Computed values

Task: estimate the r2SCAN result for the (100) face of monoclinic Ag2CdSiSe2S2 in C2.
Answer: ionization potential 5.2 eV